AuP₂ in #14 was studied in r2SCAN meta-GGA, where its volumetric mass density equals 7.477 g cm⁻³, its mean nearest-neighbour (NN) spacing equals 2.265 Å, its lattice parameter a equals 5.892 Å, its lattice constant b equals 5.081 Å, its unit cell dimension c equals 8.077 Å and its β angle of the conventional unit cell equals 108.0 deg. Within HISS, tetragonal MoB is found to have a density of states within about 0.2 eV of the Fermi energy of 0.267 states/eV per atom.